HSEsol gives Ti2Pt [I4/mmm] an electronic density of states near the Fermi level (within about 0.4 eV) of 0.436 states/eV per atom.
HSE predicts that a substitutional lithium impurity at the silver site (next to 8 Ag and 4 Au) in Au2Ag3 [I4/mmm] (site fraction 1/15) has an electronic density of states near the Fermi level (within about 0.4 eV) of 0.217 states/eV per atom.
DFT-LDA gives a substitutional silver impurity at the titanium site in TiTaAl4 [Cmcm] (site fraction 1/6) an electronic density of states near the Fermi level (within about 0.4 eV) of 0.444 states/eV per atom.
rev-vdW-DF2 predicts that Ba2SrPd4Bi3 [C222] has an electronic density of states near the Fermi level (within about 0.4 eV) of 0.502 states/eV per atom.
optB88-vdW predicts that TaWS2Se2 [R3m] (remark: doubtful: the average over energy may be far from the value at the Fermi level itself, and can even change the other way) has an electronic density of states near the Fermi level (within about 0.4 eV) of 0.365 states/eV per atom.
BEEF-vdW predicts that the neutral aluminum vacancy in YGaAl2 [P4/mmm] (32-atom supercell) has an electronic density of states near the Fermi level (within about 0.4 eV) of 0.344 states/eV per atom.
mBEEF predicts that Hf4NbZn5 [P4/mmm] has an electronic density of states near the Fermi level (within about 0.4 eV) of 0.529 states/eV per atom.
SCAN+rVV10 predicts that Mg4Pt2Ag5Pd [Cm] has an electronic density of states near the Fermi level (within about 0.4 eV) of 0.306 states/eV per atom.
HSE gives the neutral molybdenum vacancy (next to 2 Mo, 4 Ta and 2 W) in Ta3W3Mo2 [Amm2] (32-atom supercell) an electronic density of states near the Fermi level (within about 0.4 eV) of 0.571 states/eV per atom.
vdW-DF2 predicts that Sr2MgRhO6 [I4/m] (remark: not the ground state) has an electronic density of states near the Fermi level (within about 0.4 eV) of 0.656 states/eV per atom.
SG4 gives a substitutional gold impurity at the ruthenium site in L12 NbRu3 (site fraction 1/24) an electronic density of states near the Fermi level (within about 0.4 eV) of 1.044 states/eV per atom.
r²SCAN+SOC predicts that Y3NiIn3Si2 [P31m] has an electronic density of states near the Fermi level (within about 0.4 eV) of 0.458 states/eV per atom.
GGA-PBEsol gives a neutral B-on-Ir antisite in HfIr3B4 [P63/m] (32-atom cell) an electronic density of states near the Fermi level (within about 0.4 eV) of 0.241 states/eV per atom.
GGA-PBEsol predicts that IrPt11Pd8Si10 [C2] has an electronic density of states near the Fermi level (within about 0.4 eV) of 0.371 states/eV per atom.
GGA-PBEsol gives a neutral magnesium-on-silver antisite defect in MgAgF4 [P21/c] (24-atom supercell) an electronic density of states near the Fermi level (within about 0.4 eV) of 0.363 states/eV per atom.
GGA-PBEsol gives the neutral nickel vacancy (next to 4 Ga and 8 Ni) in Ni5Cu2Ga [I4/mmm] (32-atom supercell) an electronic density of states near the Fermi level (within about 0.4 eV) of 1.161 states/eV per atom, a spin polarization ratio near the Fermi energy of -12.36 %, a total spin magnetic moment of the cell of 2.431 μ_B and a maximum site-projected spin moment of 0.231 μ_B.
BEEF-vdW predicts that Hf2NiGeSi [C2/m] has an electronic density of states near the Fermi level (within about 0.4 eV) of 0.486 states/eV per atom.
vdW-DF predicts that a substitutional zinc impurity at the copper site in CuHf2Bi3 [P-4m2] (site fraction 1/4) has an electronic density of states near the Fermi level (within about 0.4 eV) of 0.555 states/eV per atom.
r²SCAN predicts that a substitutional rhodium impurity at the nickel site in PtNiCu2 [I4/mmm] (site fraction 1/8) has an electronic density of states near the Fermi level (within about 0.4 eV) of 1.112 states/eV per atom, a spin polarization ratio near the Fermi energy of -31.67 %, a total spin magnetic moment of the cell of 4.115 μ_B and a maximum site-projected spin moment of 0.508 μ_B.
r²SCAN+rVV10 gives the (110) surface of Ti3IrO [Cmcm] (11.4 Å film) an electronic density of states near the Fermi level (within about 0.4 eV) of 0.773 states/eV per atom.
GGA-PBEsol gives the neutral nickel vacancy in PtNi4 [I4/m] (30-atom supercell) an electronic density of states near the Fermi level (within about 0.4 eV) of 1.489 states/eV per atom, a spin polarization ratio near the Fermi energy of -52.13 %, a total spin magnetic moment of the cell of 16.81 μ_B and a maximum site-projected spin moment of 0.709 μ_B.
r²SCAN+rVV10 gives a substitutional indium impurity at the tin site in CdSnS2 [P4/mmm] (site fraction 1/8) an electronic density of states near the Fermi level (within about 0.4 eV) of 0.150 states/eV per atom.
r²SCAN predicts that a substitutional nickel impurity at the copper site (site 1 of 2) in tricopper silicide [Pmmn] (site fraction 1/24) has an electronic density of states near the Fermi level (within about 0.4 eV) of 0.267 states/eV per atom.
r²SCAN predicts that V2HfTa2C5 [R3m] has an electronic density of states near the Fermi level (within about 0.4 eV) of 0.356 states/eV per atom.
r²SCAN+SOC gives TiNbGaC [P-6m2] an electronic density of states near the Fermi level (within about 0.4 eV) of 0.311 states/eV per atom.
HSE gives the neutral tin self-interstitial in CaIn2SnTe4 [P2/m] (32-atom supercell) an electronic density of states near the Fermi level (within about 0.4 eV) of 0.312 states/eV per atom.
DFT-LDA gives Sc4BiTe3 [I4/mmm] an electronic density of states near the Fermi level (within about 0.4 eV) of 0.728 states/eV per atom.
GGA-PBEsol predicts that a substitutional indium impurity at the gold site in AuAg3 [I4/mmm] (site fraction 1/8) has an electronic density of states near the Fermi level (within about 0.4 eV) of 0.269 states/eV per atom.
HSE gives Y2Co2Zn [P4/mbm] an electronic density of states near the Fermi level (within about 0.4 eV) of 0.573 states/eV per atom.
r²SCAN-L gives a substitutional nitrogen impurity at the carbon site in TiV2C2 [Immm] (doped with 12.5% nitrogen) an electronic density of states near the Fermi level (within about 0.4 eV) of 0.449 states/eV per atom.
r²SCAN+rVV10+SOC gives a substitutional copper impurity at the magnesium site (next to 8 Mg and 6 Zn) in Mg4Zn3 [R-3] (site fraction 1/16) an electronic density of states near the Fermi level (within about 0.4 eV) of 0.274 states/eV per atom.
r²SCAN-L predicts that Sr5Pd2Sn [Fmmm] has an electronic density of states near the Fermi level (within about 0.4 eV) of 0.586 states/eV per atom.